Simulation summary

wurtzite Al0.67Sc0.33N with 16.7% Ga on the cation sublattice, relaxed lattice parameters and positions (zero stress), one Al24Sc16Ga8N48 SQS, no configurational averaging
functional: r2SCAN+rVV10
mean Born effective charge of aluminum at right angles to the c axis: 2.65 e
mean Z*_∥(Al), parallel to c: 2.73 e
mean Born effective charge of scandium at right angles to the c axis: 3.01 e
mean Z*_∥(Sc), parallel to c: 3.27 e
mean Born effective charge of gallium at right angles to the c axis: 2.66 e
mean Z*_∥(Ga), parallel to c: 2.86 e

diamond cubic Si (Fd-3m), Fe on Si's site, charge +1, spin 3/2, about Cs symmetry
functional: r2SCAN on HSE06 geometries
remark: not fully relaxed; another electronic state than HSE06's; may be spin-contaminated; sensitive to the k-mesh
total iron spin population: 3.17 electrons
total silicon spin population: -0.17 electrons

the reaction SiI2CH3* → SiICH3* + I* on Si-terminated Mo3Si(110)
functional: r2SCAN+rVV10//rev-vdW-DF2
remark: not checked against measurements
reaction energy at infinite separation of the adsorbed species: -0.02 eV

O vacancy near the interface between amorphous Al2O3 and bixbyite In2O3(001), Al2O3 on top, 0.1 Å into the bixbyite In2O3 from interface 2, total charge 0, reaction: the O vacancy + H2 → 2 H on its cations
functional: HISS
remark: one path at one site in one model; may include a change elsewhere in the stack; not checked against measurements
ΔE = E_final − E_initial: -0.58 eV

bare TiN(100) slab, reaction GaCl3 → GaCl2* + Cl*, simulation cell cross-section 1.16 nm²
functional: RPBE//r2SCAN+rVV10
remark: not checked against measurements; other bonds change too
reaction energy from the separated reactants to the adsorbed products: -1.98 eV

low-density amorphous InGaZnO4 (5.53 g/cm³), O atom (bonded to 1 In, 1 Ga and 2 Zn; 2.81 Å from the defect) at interstitial H (charge -1; as H on metal; nearest metals Zn at 1.6 Å, Zn at 1.7 Å, Zn at 2.5 Å, Zn at 2.9 Å and Zn at 3.1 Å)
functional: HSE06 on r2SCAN geometries
remark: such values missed their lab check; a learned potential made the glass; usually not the lowest form at this charge; includes a lasting rearrangement of the glass
¹⁷O quadrupolar coupling constant C_Q: 3.87 MHz

ferroelectric LiNbO3, Al substitutional on Nb (Al_Nb)
functional: DFT (r2SCAN)
unpaired electron count at charge +4: 0.0
unpaired electron count at charge +3: 1
unpaired electron count at charge +2: 0.0
unpaired electron count at charge +1: 1
unpaired electron count at charge 0: 0.0
unpaired electron count at charge -2: 0.0

reaction cyclo[CCCHCHCH]* → CHCHCCCH* on Co/Si-terminated CoSi(100) precovered with 16.2 Si per nm², cell cross-section 1.17 nm^2
functional: rev-vdW-DF2
remark: the barrier may be far too high, as the path may not begin at the reactant's lowest pose; the surface itself rearranges; the layer rearranges into a lower form than its reference; the layer is metastable
C···C distance in the TS, breaking bond: 2.23 Å
magnitude of the TS imaginary frequency with the slab atoms held fixed: 493 cm^-1
q_Bader(ads) at the TS: -2.54 e
ZPE correction to E_a,fwd: -0.11 eV

amorphous SiO2 surface at a coverage of 4.1 OH per nm², surface O atom (bonded to Si, and to Si of the adsorbate; 0.4 Å below the adsorbate-free surface's top heavy atom) beside the adsorbed product of the step O-H* + SiMe2(NMe2)2 → O-SiMe(NMe2)2* + CH4, at a coverage of 0.69/nm²
functional: r2SCAN on r2SCAN+rVV10 geometries
remark: one small patch, and a learned potential made the glass; the surface is metastable, as it has a lower form; the product may have lower forms
Q_Bader of O (ground state): -1.63 e
net Bader charge of the core-ionized oxygen atom, core-hole charge included: -0.91 e

cubic BN, vanadium substitutional on B, lowest-energy structure taken separately for each charge
functional: DFT (r2SCAN)
remark: not checked against measurements
trace of the relaxation volume tensor for q = +1, E_F at the VBM: 10.4 Å3
relaxation volume for q = +1, E_F at the CBM: 10.9 Å3
lowest (most negative or least positive) strain derivative of the formation energy among defect orientations, (001) biaxial tension, charge state +1, Fermi level at the valence band maximum: -419 meV/%
(dE_f/dε_∥)_max over orientations, (001) biaxial strain, tension positive, q = +1, E_F = E_VBM: -356 meV/%
lowest slope of formation energy vs. tensile strain among defect orientations, uniaxial stress along [110], charge +1, Fermi level at the valence band maximum: -211 meV/%
max ∂E_form/∂ε for [110] uniaxial stress, tension positive, maximum taken over orientations, charge state q = +1, ε_F = VBM: -179 meV/%

a-InZnO (In:Zn = 5:1), Zn atom (neighbours O at 1.87, 1.95, 2.01 and 2.08 Å; nearest metal In at 2.97 Å), defect-free, melt-quenched sample 2
functional: LAK ΔSCF on r2SCAN geometries
remark: not checked against measurements; a learned potential made the glass
Zn 2p BE shift vs. mean Zn BE of the defect-free film: -0.31 eV

the gas-phase reaction Al(iPr-amd)(C2H5)2 → AlH(iPr-amd)(C2H5) + C2H4, iPr-amd: N,N'-diisopropylacetamidinate
functional: optB88-vdW//PBE0-D3(BJ)
remark: the same calculation in ωB97M-V missed its lab check on main-group barriers
single-step activation enthalpy at 298 K: 191.2 kJ mol⁻¹

the reaction Cu(dmap)2* → Cu(dmap)* + dmap* on Al-terminated θ-CuAl2(001) precovered with 3.8 CH3 per nm², 1.83 nm² cell, dmap: 1-dimethylamino-2-propoxide
functional: harmonic transition-state theory on optB88-vdW//rev-vdW-DF2
remark: the same calculation in rev-vdW-DF2 missed its lab check on clean surfaces' barriers; the saddle has no imaginary mode on a rigid slab; the surface itself rearranges; the layer rearranges into a higher form than its reference, and a lower one may exist; the search may have missed a lower arrangement of the layer; may be too fast, as any rise to the separated fragments isn't counted
log₁₀ of the reaction probability per gas-surface collision at 300 °C, without blocking by the layer: 0.0

a-Si3N4 with 4.3 NH2/nm² and 4.3 NH/nm², Hf(NO3)4 adsorbed on a full inhibitor layer of acetylacetone (enol) (bound by Hacac + NH2* → C5H7O2* + NH3; 3.4 per nm²), less one molecule per cell,, simulation cell cross-section 1.16 nm²
functional: r2SCAN+rVV10
remark: one patch of a glass that a learned potential made; the slab has a lower form
minimum interatomic distance between Hf of the adsorbed molecule and O of the inhibitor layer: 2.13 Å
precursor Hf height above the top non-hydrogen atom of the undisturbed layer: 1.2 Å
q_Bader of the adsorbed molecule: -0.18 e

bare Co(0001) surface, reaction MoCl4* → MoCl3* + Cl* (further dissociation; following MoCl5 → MoCl4* + Cl*; the grafted Mo is bonded to seven Co of the surface), periodic surface cell, 0.84 nm²
functional: RPBE//r2SCAN+rVV10
remark: not checked against measurements
E_rxn: 0.10 eV

gas-phase reaction InFCl2 → InCl2 + F
functional: PBE0-D3(BJ)
interatomic distance from indium to the fluorine atom of the leaving ligand in the reactant: 1.927 Å
total Mayer-Wiberg bond order to the leaving ligand: 0.64
relaxed force constant (1/compliance constant) of the scissile bond: 360 N/m
Bader fragment charge of the leaving ligand before dissociation: -0.70 e
vertical electronic dissociation energy (unrelaxed fragments): 430 kJ mol⁻¹

the reaction CH3CH2OH* → CH2CH2OH* + H* on Ru(0001) precovered with 1.3 PhEt per nm², 1.59 nm² cell, PhEt: ethylbenzene
functional: harmonic transition-state theory on rev-vdW-DF2
remark: this method missed its lab check on clean surfaces' barriers
log10 of the forward rate coefficient in s⁻¹ at 200 °C: 4.9
log10 of the forward rate coefficient in s⁻¹ at 300 °C: 6.2
log10 of the forward rate coefficient in s⁻¹ at 400 °C: 7.1
log₁₀(k_−1/s⁻¹), reverse step, per site with θ = 1 for each reacting adsorbate, T = 300 °C: 5.4

aqueous-phase ligand exchange equilibrium [Fe(H2O)6]³⁺ + C3H10N2 ⇄ [Fe(C3H11N2)(OH)(H2O)4]³⁺ + H2O, ligand, in any protonation state: 1,3-diaminopropane
functional: r2SCAN-D4/SMD//B3LYP-D4 with 12 explicit outer waters
remark: the same calculation in ωB97M-V/SMD missed its lab check; the method's mean absolute error on like measurements is 1.9 log units
log10 of the association constant at 25 °C: 9.5

fluorine incorporated in place of oxygen in an amorphous oxide of In, Ga and Zn in the atomic ratio 1:2:1, O site, d(Ga–O) = 1.82, 1.85, 2.09 Å in the defect-free cell
functional: DFT (r2SCAN)
remark: a learned potential made the glass; not checked against measurements; one site in one model
ΔE_rxn of O vacancy filling (½F2 reference, charge 0 → +1, E_F = E_C, negative when favored): -4.20 eV
ΔE_rxn of O vacancy filling (½F2 reference, charge +2 → +1, E_F = E_C, negative when favored): -4.86 eV

glassy Ga2O3, O atom (bonded to 3 Ga; 2.51 Å from the defect) at an O vacancy (charge +2; the missing O was bonded to 4 Ga; nearest metals Ga at 2.1 Å, Ga at 2.2 Å, Ga at 2.3 Å, Ga at 2.4 Å and Ga at 3.3 Å)
functional: DFT (r2SCAN)
remark: such values missed their lab check; a learned potential made the glass
¹⁷O quadrupolar coupling constant C_Q: 5.83 MHz
asymmetry η_Q of the quadrupole coupling tensor: 0.41

monoclinic HfO2, Hf interstitial (Hf_i), q = +2
functional: DFT (r2SCAN)
remark: such values missed their lab check
initial-state ΔBE(O 1s) vs. defect-free crystal (single atom at r = 3.1 Å from defect center): 0.43 eV
initial-state ΔBE(O 1s) vs. defect-free crystal (single atom at r = 3.4 Å from defect center): 0.24 eV
initial-state ΔBE(O 1s) vs. defect-free crystal (single atom at r = 4.0 Å from defect center): 0.60 eV

Si2ON2 (Cmc21, No. 36), C substitutional on N (C_N)
functional: DD-RSH-CAM
nearest-neighbour C–Si distance, charge state +1: 1.87 Å
C displacement from the ideal lattice site, charge state +1: 0.04 Å
nearest-neighbour C–Si distance, charge state 0: 1.81 Å
C displacement from the ideal lattice site, charge state 0: 0.05 Å
nearest-neighbour C–Si distance, charge state -1: 1.74 Å
C displacement from the ideal lattice site, charge state -1: 0.15 Å

MgNiGe (Pnma, No. 62), r2SCAN-relaxed structure, b < a < c
functional: HSE06 + Boltzmann transport with a constant mean free path
remark: not checked against measurements
transverse ordinary magnetoresistance Δρ/ρ_0 (three-axis mean, B × mean free path = 100 T·nm): 1.8 %
transverse ordinary magnetoresistance Δρ/ρ_0 (three-axis mean, B × mean free path = 1000 T·nm): 39 %
three-axis-averaged longitudinal orbital magnetoresistance at Bλ = 100 T·nm: 1.0 %
three-axis-averaged longitudinal orbital magnetoresistance at Bλ = 1000 T·nm: 17 %

MgO (Fm-3m, No. 225), shear plane (111), shear direction [11-2], remaining stresses zero
functional: DFT (r2SCAN)
remark: past the first instability in r2SCAN
shear-induced dilatation at 21% shear strain: 5.6 %
shear-induced dilatation at 24.5% shear strain: 7.6 %
shear-induced dilatation at 28% shear strain: 9.7 %
shear-induced dilatation at 31.5% shear strain: 12.2 %
shear-induced dilatation at 35% shear strain: 14.7 %
shear-induced dilatation at 38.5% shear strain: 17.5 %

gallium atom replacing sulfur in a free-standing GaS monolayer
functional: dielectric-dependent range-separated hybrid r2SCAN
remark: such values missed their lab check
(0/-1) charge transition level above the VBM: 2.29 eV
(0/-1) charge transition level below the CBM: 2.00 eV
vacuum-referenced (0/-1) charge transition level: -5.04 eV

an adlayer of atomic O on Al-terminated Al3Ta(110), 1.4 nm² cell
functional: rev-vdW-DF2
remark: lies above a mixture of thinner and denser layers in rev-vdW-DF2
work function for an areal density of 4.3 adsorbates per nm²: 4.25 eV
average QTAIM (Bader) charge per adsorbate at 4.3 nm⁻²: -1.67 e
work function for an areal density of 8.6 adsorbates per nm²: 5.10 eV
work function for an areal density of 10.8 adsorbates per nm²: 5.31 eV
average QTAIM (Bader) charge per adsorbate at 10.8 nm⁻²: -1.64 e

bare Mo(110), reaction SiH2Cl* → SiH2* + Cl* (further dissociation; following SiH2Cl2 → SiH2Cl* + Cl*; the grafted Si is bonded to three Mo of the surface), 1.12 nm² cell
functional: RPBE//r2SCAN+rVV10
remark: not checked against measurements
ΔE‡: 0.33 eV
reverse barrier: 0.50 eV

Cr-for-Mo substitution in a freestanding 2H-phase MoS2 monolayer
functional: hybrid DFT (HSE06)
remark: a hybrid suits the metal reservoir poorly; not checked against measurements
charge-neutral formation energy with respect to bcc chromium and bcc molybdenum: 1.83 eV

gas-phase reaction SiMe3(OPh) → SiMe3 + OPh
functional: r2SCAN-D4//PBE0-D3(BJ)
remark: not checked against measurements
bond strength as the dissociation enthalpy at T = 298 K: 392.9 kJ mol⁻¹

SiC (P63mc, No. 186), aluminum occupying the silicon site at a fault with the (4,1) stacking sequence on the (0001) plane, 4H, Zhdanov sequence towards the Si face, q = -1
functional: HSE06 on r2SCAN geometries (VASP)
remark: not checked against measurements; uncertain by about 0.005 eV from the potential step across the fault
segregation energy (on the site nearest the fault plane, negative if bound, from the bulk's hexagonal site, from the side of the polar fault on which the guest's energy is lower): 0.012 eV
segregation energy (on the lowest site near the fault, negative if bound, from the bulk's hexagonal site, from the side of the polar fault on which the guest's energy is lower): -0.069 eV

the reaction SiCl2* → SiCl* + Cl* on Ni/Si-terminated NiSi(111) precovered with 13.0 Si per nm², 1.16 nm² cell
functional: r2SCAN+rVV10//rev-vdW-DF2
remark: the same calculation in rev-vdW-DF2 missed its lab check on clean surfaces' barriers
forward barrier E_a,fwd, referenced to the adsorbed reactant: 0.68 eV
reverse activation barrier from the separately adsorbed products: 0.95 eV
E_TS relative to the gas-phase reactant: -1.63 eV
ΔΔE_TS (covered − clean, each vs. gas phase): 0.83 eV

an isolated pair of neutral Ne and Bi atoms, lowest electronic state found, relative to the separate atoms
functional: scalar-relativistic MP2
remark: not checked against measurements; lacks spin-orbit coupling, which matters here
E_int at R = 1.5 Å: 13.58 eV
E_int at R = 1.6 Å: 9.432 eV
E_int at R = 1.8 Å: 4.999 eV
E_int at R = 2 Å: 2.902 eV
E_int at R = 2.2 Å: 1.587 eV
E_int at R = 2.4 Å: 0.868 eV